Computed values

rev-vdW-DF2 predicts that the reaction Ni(acac)* → Ni* + acac* on Al/Ni-terminated NiAl(110) precovered with 12.8 Al per nm² (0.94 nm² cell, acac: acetylacetonate) has a Ni-C distance in the transition state (breaking bond) of 2.67 Å, a magnitude of the transition state's imaginary frequency (rigid slab) of 116 cm-1 and a zero-point correction to the forward barrier of -0.02 eV.

rev-vdW-DF2 predicts that the reaction NiO(Cp)* → NiO* + (Cp)* on Ni(111) has a Ni-C distance in the transition state (breaking bond) of 2.97 Å, a magnitude of the transition state's imaginary frequency (rigid slab) of 48 cm-1, a net Bader charge on the adsorbate in the transition state of -0.94 e and a zero-point correction to the forward barrier of -0.02 eV.

rev-vdW-DF2 predicts that the reaction Ni(cyclo[CCHCHCHCH])(Cp)* → Ni(Cp)* + cyclo[CCHCHCHCH]* on Si-terminated NiSi2(111) has a Ni-C distance in the transition state (breaking bond) of 2.59 Å, a magnitude of the transition state's imaginary frequency (rigid slab) of 36 cm-1, a net Bader charge on the adsorbate in the transition state of -1.77 e and a zero-point correction to the forward barrier of -0.01 eV.

rev-vdW-DF2 predicts that the step Ni(CH2CHCH2)* + H* ⟶ CH3CHCH2* + Ni* on the mixed Ni/Si-terminated NiSi(111) slab (remark: the saddle is only one stage's, and another may be higher; DFT didn't follow the whole path) has a Ni-C distance in the transition state (breaking bond) of 2.02 Å, a C-H distance in the transition state (forming bond) of 1.61 Å, a magnitude of the transition state's imaginary frequency (rigid slab) of 864 cm-1, a net Bader charge on the adsorbate in the transition state of -0.60 e and a zero-point correction to the forward barrier of -0.07 eV.

rev-vdW-DF2 predicts that the reaction Ni(cyclo[C(CHCH3)CHCHCHCH])(EtCp)* → Ni(EtCp)* + cyclo[C(CHCH3)CHCHCHCH]* on Ni-terminated δ-Ni2Si(100) (axes b < a < c) (remark: the saddle has no imaginary mode on a rigid slab; the barrier may be too low, as DFT didn't follow the whole path) has a Ni-C distance in the transition state (breaking bond) of 2.34 Å, a net Bader charge on the adsorbate in the transition state of -0.58 e and a zero-point correction to the forward barrier of -0.05 eV.